Crystal; Case; Functional; Remark; W_sep at the weakest cut [J/m2]
bcc-W(110)/Cl/bcc-W(110) with an interfacial Cl areal density of 12.3 nm⁻²; stacking from bottom to top, close-packed rows parallel; RPBE; "the same calculation in r2SCAN missed its lab check; an idealized interface; a small or negative work is unsure; a lower structure may exist"; -0.03
bcc-Mo(110)/N/bcc-Mo(110) with an interfacial N areal density of 7.1 nm⁻²; stacking from bottom to top, close-packed rows parallel; RPBE; "the same calculation in r2SCAN missed its lab check; an idealized interface"; 3.30